HISS+SOC predicts that orthorhombic LaInSiSn in Pmmm, orthorhombic (on the lattice of LaInGaSn) (remark: doubtful) has an average electron speed at the Fermi level of 8.019 10⁵ m/s.
r²SCAN-L predicts that cubic trititanium aluminide in Pm-3m, cubic (on the lattice of Ti3In) (remark: doubtful) has an average electron speed at the Fermi level of 1.508 10⁵ m/s.